The (110) surface of MnCu2Al Heusler alloy (Fm-3m) (8.3 Å film) was studied in DFT (r2SCAN) (remark: doubtful), where its spin polarization near the Fermi level equals -20.64 %.